Calculated properties

orthorhombic YAlSi (110) (space group Cmcm), 11.1 Å film; GGA-PBEsol; work function Φ 4.07 eV
ellisite (Tl3AsS3); GW (G0W0 from PBE); computed energy band gap 1.60 eV
trigonal AlYO3 (11-20) (space group P3m1), 9.9 Å film; DFT-LDA; surface energy per unit area 0.59 J m⁻²
rhombohedral CdPbSTe (11-20) (space group R3m), 4.2 Å film; HSE06@PBE; IP 5.56 eV
CaAgGaSb2 (space group P3m1), (11-20) surface, 4.5 Å film; PET-OMAD-S (machine-learned potential); surface energy per unit area 0.42 J m⁻²
trigonal HfMoC (space group P3m1), neutral V_{Hf}, 27-atom cell, from the pure elements; DFT-LDA (remark: doubtful: it includes the strain energy of another functional's geometry); defect formation enthalpy ΔH_f 5.21 eV
monoclinic ordered W0.6Mo0.4 (100) (space group C2/m), 13.0 Å film; GGA-PBE; mean density of states in a window of roughly ±0.2 eV centred on E_F 0.746 states/eV per atom
hexagonal KMo3Se3 (space group P63/m), neutral V_{K}, 28-atom cell, from the pure elements; GGA-PBEsol (remark: doubtful); defect formation enthalpy ΔH_f 1.58 eV
Al2CS (space group R3m), Br substituting for S, 1 in 7; GGA-PBE (remark: doubtful); net magnetic moment of the simulation cell (spin only) 0.104 μ_B; largest atomic spin magnetic moment 0.002 μ_B
FePbGeTaO6 (space group F-43m); GGA-PBE; mass density 8.316 g cm⁻³; avg. NN distance r_NN 2.120 Å; length of lattice vector a 7.880 Å; mean nearest-neighbour (NN) distance of lead for a coordination number of 12 2.786 Å; mean nearest-neighbour (NN) distance of germanium for a coordination number of 12 2.786 Å
trigonal ordered W0.5Mo0.5S1.5Te0.5 (space group P3m1), neutral V_{Te} (next to 3 Mo), 36-atom cell; PBE+D3(BJ); mean outward relaxation of the nearest neighbours around the defect -0.039 Å; maximum atomic displacement in the host lattice 0.052 Å
BiSb3S3Te3 (space group Cm), sheet, 1 layer; DFT-LDA; energy of cleavage 0.35 J m⁻²
rhombohedral ordered Ge0.125Si0.875 (space group R3m), Sb_{Ge}, 1 in 4; GGA-PBEsol (remark: doubtful); lattice constant c 37.88 Å
tetragonal Sr3Fe2O5Br2 (space group I4/mmm), Cd_{Fe}, 1 in 4; PBE+D3(BJ) (remark: not the ground state); length of lattice vector a 4.000 Å; lattice constant c 25.50 Å; average distance from the impurity site to the 5 nearest atoms 2.176 Å; change in average atomic volume 3.969 %
orthorhombic Cd3Se2S (010) (space group Cmc21), 7.4 Å film; HSE06@PBE; computed energy band gap 2.23 eV
monoclinic ordered Zr0.5Ti0.5PCl (space group Pm), sheet, 3 layers; rVV10 (remark: doubtful); IP 6.51 eV
trigonal Nb2C (space group P-3m1); GGA-PBE; length of lattice vector a 3.132 Å; lattice constant c 4.979 Å; mass density 7.766 g cm⁻³; avg. NN distance r_NN 2.194 Å; minimum interatomic distance 2.194 Å [experiment: a = 3.128, c = 4.974 Å (Mo2C type, pseudohexagonal), density 7.85 g/cm³ (Mo2C type, x-ray)]
hexagonal V6As5P (space group P-62m); optB88-vdW; mean density of states in a window of roughly ±0.4 eV centred on E_F 0.867 states/eV per atom; mixing enthalpy with respect to P63/mmc VP and P63/mmc VAs 2.951 meV atom⁻¹
rhombohedral HfZrCN (11-20) (space group R3m), 6.5 Å film; GGA-PBEsol; surface energy per unit area 3.35 J m⁻²
Mo2SSe3 (space group P2/m), sheet, 1 layer; PBE+D3(BJ); ΔE_f -0.66 eV atom⁻¹
HfPtSSe3 (space group Pm); PBE+D3(BJ); length of lattice vector a 5.755 Å; b-axis length 3.685 Å; lattice constant c 6.051 Å; mass density 8.314 g cm⁻³; avg. NN distance r_NN 2.500 Å; lattice parameter β (conventional cell) 90.87 deg
rhombohedral Zr3N2 (space group R-3c); GGA-PBE; length of lattice vector a 5.655 Å; lattice constant c 15.74 Å; mass density 6.894 g cm⁻³; avg. NN distance r_NN 2.270 Å; minimum interatomic distance 2.270 Å
rhombohedral CoNiGe2Si2 (space group R3m), Al_{Co}, 1 in 4; GGA-PBEsol; length of lattice vector a 3.937 Å; lattice constant c 19.34 Å; average distance from the impurity site to the 8 nearest atoms 2.540 Å; change in average atomic volume 4.679 %
orthorhombic Co6Fe4NiPt (space group Fmm2); GGA-PBEsol; mean nearest-neighbour (NN) distance of platinum for a coordination number of 12 2.547 Å
orthorhombic FeNi4 (space group Immm); DFT-LDA; magnetization M 0.97 μB per atom [experiment: Ni0.8Fe0.2 (alloy, Fm-3m): saturation moment per atom 1 μB]
Al4P3Sb (space group Cm); GFN1-xTB (tight binding); average volume per atom 22.2 Å3/atom
orthorhombic ordered Hf0.25Ti0.75N (space group Pmmm); GGA-PBEsol; mean density of states in a window of roughly ±0.4 eV centred on E_F 0.386 states/eV per atom
tetragonal GaAl2NP2 (100) (space group I-4m2), 7.3 Å film; r2SCAN+D3(BJ); IP 5.20 eV
AlN (space group Fm-3m), (110) surface, 5.7 Å film; DFT-LDA (remark: doubtful: it includes the strain energy of another functional's geometry); surface energy per unit area 3.69 J m⁻²
ordered GeS0.5Se0.5, neutral Se_{Ge} (next to 2 S and 1 Se) in a sheet, 32-atom cell; HSEsol; E_vac − E_CBM 3.73 eV
monoclinic ordered BeAl1.5Ga0.5O4 (space group Pm), Cd_{Al} (site 2 of 3), 1 in 9; optB88-vdW (remark: doubtful: a missing or small moment may come from starting with too little spin, or none); net magnetic moment of the simulation cell (spin only) 0.000 μ_B; largest atomic spin magnetic moment 0.000 μ_B
orthorhombic ordered Sc0.6Al0.2In0.2N (space group Imm2); GGA-PBEsol; harmonic mean of the directional hole effective masses 0.470 m₀; mixing enthalpy with respect to Immm Sc3In2N5 and Immm Sc3Al2N5 9.461 meV atom⁻¹